compound  space group  system  method  remark  total energy with respect to the face-centered cubic phase [meV/atom]
bcc aluminium  -  -  PET-OMat-S (machine-learned potential)  -  109.6
hcp Ni  P63/mmc  -  rSCAN  doubtful: it includes the strain energy of another functional's geometry  48.02
2H-metallic silver  -  initial structure: hcp  WC  doubtful: it includes the strain energy of another functional's geometry  4.57
4H-gold  No. 194  initial symmetry P63/mmc  EAM (force field)  -  0.53
hexagonal close-packed platinum  -  -  GGA-PBEsol  doubtful: it includes the strain energy of another functional's geometry  67.86